DFT results

| compound | case | method | remark | result |
|---|---|---|---|---|
| α-cristobalite SiO2(101) with 4.9 single silanols per nm² | reaction Y-O-H* + ZnEt2 → Y-O-ZnEt* + C2H6 (next cycle's ligand exchange; following O-H* + YCp3 → O-Y(C5H5)2* + CpH and then O-Y(C5H5)2* + H2O → O-Y(C5H5)(OH)* + CpH and then O-Y(C5H5)(OH)* + H2O → O-Y(OH)2* + CpH; the grafted Y is bonded to three O and one OH of the surface), 1.63 nm² cell | r2SCAN+rVV10 | a surface group had already gained or lost an atom, unlike in the equation; the reference surface relaxed to a lower form; the starting fragment isn't quite the equation's | energy of the slab's highest occupied state with respect to vacuum prior to reaction -6.72 eV; lowest unoccupied orbital energy of the unreacted slab on the vacuum scale -1.20 eV; Δμ$_{⊥}$ per cell (TS minus unreacted surface, positive toward vacuum) -0.04 e Å |
| Ge(111):H (1 H per top Ge) | etch step (*Ge)SiF3 + HF(g) → *GeH + SiF4(g) (HF breaking the last Si-Ge back bond), lateral cell size: 1.25 nm² | r2SCAN+rVV10 | its k-points omit Γ, so the gap may be too wide | energy of the highest occupied state of the initial slab, referenced to vacuum -5.08 eV; slab conduction band minimum (CBM) including surface states, relative to vacuum, before reaction -3.59 eV; slab HOMO energy vs. vacuum after reaction, with any gas-phase product removed -4.69 eV |